Crystal; System; Functional; Remark; ¹⁷O quadrupolar coupling constant C_Q [MHz]
a-InGaZnO4; "O atom (bonded to 2 In and 1 Ga; 3.25 Å from the defect) at an O vacancy holding two H (charge +2; as one H on metal and a hydroxyl; the missing O was bonded to 2 In and 1 Zn; nearest metals In at 2.0 Å, In at 2.3 Å, Zn at 2.7 Å, Ga at 3.4 Å and Ga at 3.6 Å)"; LAK on r2SCAN geometries; "such values missed their lab check; a learned potential made the glass; the structure isn't a minimum in HSE06"; 4.15
amorphous indium gallium zinc oxide with an atomic ratio of In:Ga:Zn = 4:1:1; "O atom (bonded to 4 In; 2.76 Å from the defect) at an O vacancy holding two H (charge 0; as two H on metals; the missing O was bonded to 4 In; nearest metals In at 2.2 Å, In at 2.2 Å, In at 2.2 Å, In at 2.3 Å and In at 3.7 Å)"; LAK on r2SCAN geometries; "such values missed their lab check; a learned potential made the glass; includes a lasting rearrangement of the glass"; -2.67